When Ir4Zn4Cr [Cm] is calculated with LDA (remark: doubtful: it includes the strain energy of another functional's geometry), the ΔH_mix relative to CrIr8 (I4/mmm) and CrZn8 (I4/mmm) is -98.50 meV atom⁻¹.

We ran LDA on IrZn7Cr [Imm2] (remark: doubtful: it includes the strain energy of another functional's geometry) and found that its ΔH_mix relative to CrIr8 (I4/mmm) and CrZn8 (I4/mmm) is -59.38 meV atom⁻¹.